DFT results

Within HSE06 on r²SCAN geometries, a Zn atom (bonded to 4 O; 3.51 Å from the defect) at interstitial H (charge -1; as H on metal; nearest metals Ga at 1.6 Å, In at 2.3 Å, Zn at 2.7 Å, Ga at 3.0 Å and Ga at 3.0 Å) in a-InGaZnO4 at a low density of 4.75 g/cm³ (remark: such values missed their lab check; a learned potential made the glass; usually not the lowest form at this charge; includes a lasting rearrangement of the glass) is found to have a nuclear quadrupole coupling constant C_Q of ⁶⁷Zn of 21.9 MHz.